First-principles data

At the PBEsol level, a (100) film of CrCo5 (about 7 Å thick ({110} on the underlying cubic axes), with Fe for the outermost Co) (remark: doubtful) shows a magnetization M of 1.17 μ_B/atom. At the r²SCAN+rVV10 level, RhIr2Cr(100) in I-4m2 (t_film = 3.8 Å) (remark: doubtful) shows a magnetization M of 0.68 μ_B/atom. According to PBEsol, HfTaMn2 in P4/mmm has a magnetization M of 0.09 μ_B/atom. At the r²SCAN level, a (101) film of Mn3N2 (about 11 Å thick) (remark: not the ground state) shows a magnetization M of 1.97 μ_B/atom.